Calculated properties

Within r2SCAN+rVV10, pivalic acid adsorbed on amorphous Si3N4 with 4.3 NH2 and 4.3 NH per nm² (1.16 nm² cell) (remark: one patch of a glass that a learned potential made; the slab has a lower form) is found to have a d_min(H_molecule–N_surface) of 1.59 Å, a d_min(O_molecule–H_surface) of 1.98 Å, a percentage elongation of the most stretched O-H bond of the adsorbate of 8 % and a net charge of the adsorbed molecule by Bader charge analysis of -0.09 e.